Calculated properties

According to r2SCAN+rVV10, a free-standing (111) slab of polar orthorhombic (Pca21) ZrO2 with 5 cation layers (polar axis along c, 3 H2O adsorbed on each surface per 46 Å² cell) (remark: not checked against measurements) has an average cation–OH bond length for 2-fold coordinated OH on the negative polar surface of 2.13 Å, a mean atoms-in-molecules (AIM) charge of OH shared by 2 cations on the negatively poled face of -0.69 e, an average M–H2O bond length for H2O attached to 1 metal center at the P− surface of 2.34 Å and an average Bader charge qB of H2O attached to 1 cation on the negatively polarised face of 0.02 e.

According to r2SCAN+rVV10, a free-standing (111) film of 8 cation layers cut from polar orthorhombic (Pca21) Hf0.5Zr0.5O2 (polar axis c, Hf and Zr in alternate planes, with 1 × (OH⁻ added on the positive face and H⁺ added on the negative face) per 45 Å² cell) (remark: not checked against measurements) has a mean metal–OH distance for OH bonded to 2 metal atoms at the positive polar face of 2.26 Å and an average QTAIM charge of OH with 2 cation neighbors at the surface with positive polarization charge of -0.69 e.